First-principles data

Within r2SCAN, C (Fd-3m) (under a constant hydrostatic tension of 2 GPa, in shear on (111) along [11-2], other stresses relaxed, stress and strain counted from the hydrostatic state) is found to have a distance between the C-C neighbours that the load stretches most (at 17.5% shear strain) of 1.616 Å, a distance between the C-C neighbours that the load stretches most (at 21% shear strain) of 1.632 Å, a distance between the C-C neighbours that the load stretches most (at 24.5% shear strain) of 1.648 Å, a distance between the C-C neighbours that the load stretches most (at 28% shear strain) of 1.663 Å, a distance between the C-C neighbours that the load stretches most (at 30.2% shear strain) of 1.677 Å and a distance between the C-C neighbours that the load stretches most (at 31.5% shear strain) of 1.698 Å.